RbCaN (P4/nmm, #129)
functional: r²SCAN
computed band gap: 1.24 eV

KSbCl$_{6}$ (R$\bar{3}$, #148)
functional: PBE
computed band gap: 1.90 eV

PbIn$_{6}$I$_{10}$ (P$\bar{3}$1c, #163)
functional: r²SCAN+rVV10
volume: 37.4 Å³ per atom

cubic SrF2 (Fm-3m)
functional: PBE
magnetic moment: 0.00 μB per atom

BePdF$_{6}$ (P$\bar{1}$, #2)
functional: r²SCAN+rVV10
shear modulus: 23 GPa
Young's modulus: 55 GPa

FeS$_{2}$O$_{7}$ (C2, #5)
functional: r²SCAN+U
largest atomic moment: 3.49 μB
magnetisation: 0.00 T
lead of parallel spins over the best other order: -3 meV per magnetic atom

CaHfF6 (Cmcm)
functional: r²SCAN
magnetic moment: 0.00 μB per atom

Gd$_{2}$AgAu$_{2}$ (Immm, #71)
functional: r²SCAN
largest atomic moment: 7.20 μB
magnetisation: 1.53 T
size of the spin polarisation at Fermi level: 24 %
lead of parallel spins over the best other order: 34 meV per magnetic atom

ZrP$_{2}$S$_{6}$ (R3, #146)
functional: HSE06
computed band gap: 2.84 eV

tungsten(VI) oxytetrabromide (I4, #79)
functional: G0W0@r²SCAN
least direct gap by G0W0 from r2SCAN: 2.20 eV
excess of the least direct gap over the band gap by G0W0 from r2SCAN: 0.00 eV

BeB$_{2}$O$_{4}$ (P2/c, #13)
functional: r²SCAN+rVV10
density: 2.12 g/cm³
cohesive energy: 6.65 eV/atom

NaFe$_{2}$O$_{3}$ (Pc, #7)
functional: r²SCAN+U
formation energy: -1.66 eV per atom